DFT results

r²SCAN run on Y3Co8Sn4 (space group P63mc) finished: D(EF) with spin-orbit interaction = 0.56 per eV per atom
r2SCAN+rVV10 run on N2H4·H2O (space group P3_121) finished: distance between the nearest oxygen and hydrogen atoms = 1.00 angstrom, distance between the nearest nitrogen and hydrogen atoms = 1.02 angstrom